Crystal, Symmetry, Case, Functional, Result
CsRb2InBr4, P2/m, -, vdW-DF-cx, formation energy -1.7 eV/atom
Nb3B4, Immm, -0.8% equibiaxial strain in (100), r2SCAN, "density of states within about 0.2 eV of the Fermi level 0.274 states/eV per atom; energy relative to the unstrained cell 2.643 meV/atom; mean in-plane stress, positive in tension -5.207 GPa"